Sr2HgP2 (space group Cmc21), As substituting for P (8-fold site), 1 in 12 by PBEsol+D3 (remark: doubtful: it includes the strain energy of another functional's geometry) -> substitution energy E<sub>sub</sub> -0.13 eV
cubic AlCu<sub>4</sub>Zr (space group F-43m, no. 216), Sn incorporated on the Al sublattice (SnAl), on 1 of 4 sublattice sites by optB88-vdW (remark: doubtful: it includes the strain energy of another functional's geometry) -> substitution energy E<sub>sub</sub> 0.71 eV
cubic RhV<sub>15</sub> (space group Pm-3m, no. 221), Ti incorporated on the vanadium sublattice (Ti<sub>V</sub>) (site 4 of 4), on 1 of 30 sublattice sites by r²SCAN+SOC (remark: doubtful: it includes the strain energy of another functional's geometry) -> substitution energy E<sub>sub</sub> 0.27 eV
trigonal Al<sub>4</sub>Zr<sub>8</sub>CN<sub>3</sub> (space group P-3m1, no. 164), Si incorporated on the Al sublattice (SiAl) (site 2 of 2), on 1 of 12 sublattice sites by r²SCAN+SOC (remark: doubtful: it includes the strain energy of another functional's geometry) -> substitution energy E<sub>sub</sub> -0.11 eV
rhombohedral Pd<sub>4</sub>Sc<sub>2</sub>LaMg (space group R-3m, no. 166), Hf incorporated on the Sc sublattice (HfSc), on 1 of 8 sublattice sites by PBEsol -> substitution energy E<sub>sub</sub> 0.52 eV
cubic Al<sub>2</sub>ScLa (space group Fm-3m, no. 225), Ti incorporated on the Sc sublattice (TiSc), on 1 of 8 sublattice sites by r²SCAN+rVV10 (remark: doubtful) -> substitution energy E<sub>sub</sub> 1.12 eV
tetragonal AlPd<sub>9</sub>Ti<sub>2</sub> (space group P4/mmm, no. 123), Sn incorporated on the Al sublattice (SnAl), on 1 of 4 sublattice sites by PBEsol -> substitution energy E<sub>sub</sub> 0.48 eV
rhombohedral AlGa<sub>3</sub>In<sub>3</sub>P<sub>7</sub> (space group R3m, no. 160), Zn incorporated on the In sublattice (ZnIn) (site 3 of 3), on 1 of 9 sublattice sites by LDA (remark: doubtful: it includes the strain energy of another functional's geometry) -> substitution energy E<sub>sub</sub> 0.29 eV
orthorhombic GeSiCSn (space group Pmc2<sub>1</sub>, no. 26), Sb incorporated on the Sn sublattice (SbSn), on 1 of 8 sublattice sites by PET-OMat-S (machine-learned potential) -> substitution energy E<sub>sub</sub> 0.67 eV
tetragonal Ga<sub>4</sub>AuPd<sub>3</sub>Sr<sub>2</sub> (space group P-4m2, no. 115), Cd incorporated on the Ga sublattice (CdGa) (site 1 of 3), on 1 of 16 sublattice sites by r²SCAN+SOC (remark: doubtful: it includes the strain energy of another functional's geometry) -> substitution energy E<sub>sub</sub> 0.45 eV
cubic In<sub>2</sub>Sc<sub>6</sub>O (space group Fm-3m, no. 225), Pb incorporated on the In sublattice (PbIn), on 1 of 8 sublattice sites by vdW-DF3-opt1 (remark: doubtful: it includes the strain energy of another functional's geometry) -> substitution energy E<sub>sub</sub> 0.15 eV
monoclinic In<sub>4</sub>ScY<sub>3</sub>N<sub>8</sub> (space group Cm, no. 8), Cd incorporated on the In sublattice (CdIn) (site 3 of 4), on 1 of 8 sublattice sites by HSE06 -> substitution energy E<sub>sub</sub> 1.84 eV
RhPdBi4 (space group P4/mmm), Pb substituting for Bi, 1 in 16 by PBEsol -> substitution energy E<sub>sub</sub> 0.33 eV
ZrB2 (space group P-3m1), Ni substituting for Zr, 1 in 18 by SevenNet-l3i5 (machine-learned potential) -> substitution energy E<sub>sub</sub> 3.35 eV
trigonal Rh<sub>9</sub>La<sub>3</sub>B<sub>2</sub>Sb (space group P-3m1, no. 164), F incorporated on the B sublattice (FB), on 1 of 4 sublattice sites by r²SCAN+SOC (remark: doubtful: it includes the strain energy of another functional's geometry) -> substitution energy E<sub>sub</sub> 0.43 eV
monoclinic In<sub>2</sub>GeSiO<sub>7</sub> (space group Cm, no. 8), Ti incorporated on the In sublattice (TiIn), on 1 of 6 sublattice sites by r²SCAN+rVV10 (remark: doubtful: it includes the strain energy of another functional's geometry) -> substitution energy E<sub>sub</sub> -3.01 eV
rhombohedral CrV<sub>3</sub>Zr<sub>2</sub> (space group R-3m, no. 166), Nb incorporated on the vanadium sublattice (Nb<sub>V</sub>), on 1 of 12 sublattice sites by PBEsol -> substitution energy E<sub>sub</sub> 0.09 eV
tetragonal Al<sub>2</sub>Ru (space group I4/mmm, no. 139), Cd incorporated on the Ru sublattice (CdRu), on 1 of 16 sublattice sites by HSE06 -> substitution energy E<sub>sub</sub> 4.31 eV
tetragonal Pt<sub>6</sub>CrNb (space group P4/mmm, no. 123), Fe incorporated on the Cr sublattice (FeCr), on 1 of 4 sublattice sites by PBEsol -> substitution energy E<sub>sub</sub> 0.19 eV
trigonal Zr<sub>2</sub>Hf<sub>3</sub>S<sub>9</sub>Se (space group P3m1, no. 156), P incorporated on the S sublattice (PS) (site 7 of 9), on 1 of 27 sublattice sites by r²SCAN+D3(BJ) -> substitution energy E<sub>sub</sub> 3.08 eV
Ta3Sn (space group Pm-3n), W substituting for Sn, 1 in 8 by MACE-MPA-0 (machine-learned potential) -> substitution energy E<sub>sub</sub> 0.71 eV
hexagonal Cu<sub>3</sub>Ni<sub>2</sub>Mg (space group P6/mmm, no. 191), Li incorporated on the Mg sublattice (LiMg), on 1 of 6 sublattice sites by MS-PBEl -> substitution energy E<sub>sub</sub> 0.94 eV
monoclinic Lu<sub>2</sub>O<sub>3</sub> (space group C2/m, no. 12), P incorporated on the O sublattice (PO) (site 2 of 5), on 1 of 18 sublattice sites by HSE06 -> substitution energy E<sub>sub</sub> 7.53 eV
ZnN4H8Cl2 (space group C2/m), Br substituting for Cl, 1 in 6 by LDA (remark: doubtful: it includes the strain energy of another functional's geometry) -> substitution energy E<sub>sub</sub> 0.26 eV